Calculated properties

Crystal  Space group  experiment  Theory  Result
Na₁.₅Li₁.₅ScF₆ garnet  -  -  r2SCAN  electronic part of the relative permittivity (εel) 2.00; lowest optical phonon frequency ω_opt(Γ) 65 1/cm; highest zone-centre phonon wavenumber with the longitudinal-optical (LO) correction 633 1/cm
Li₂BaBi₂  I4/mmm, No. 139  -  r2SCAN+rVV10  transparency bandwidth above the lowest plasmon energy 0.00 eV; hyperbolic window width ΔE 1.25 eV; C* 26; perceptual lightness L* 53; a* 15; CIELAB b* -20
LuAl  Pbcm, No. 57  -  r2SCAN+rVV10  magnetic moment 0.00 μ_B/atom
LiHCl2  Pmn21  -  r2SCAN  volumetric elastic modulus 14 GPa; G-modulus 12 GPa; Young's modulus 28 GPa
bismuth bromide  C2/m, No. 12  BiBr3 (P21/c): density = 5720 kg/m³ (298 K), cohesive energy = 1.96 eV per atom (heats of formation)  r2SCAN+rVV10  theoretical density 5.28 g cm⁻³; energy relative to the most stable decomposition products -320 meV per atom; E_coh 2.56 eV per atom
W₂TcAsSe₅  Cm, No. 8  -  optB86b-vdW  volume per atom 20.3 Å³ per atom
dilead oxycarbonate  C2/m, No. 12  -  r2SCAN+rVV10  theoretical density 7.67 g cm⁻³; E_coh 5.03 eV per atom
Mn₃GeC  Pm3̄m, No. 221  -  r2SCAN, from the Fermi surface  mean plasma frequency 2.77 eV